| compound | space group | functional | volume [Å³ per atom] |
|---|---|---|---|
| CaOF | C2/m | r2SCAN meta-GGA | 13 |
| ScTi5 | P-62m | OFR2 | 18 |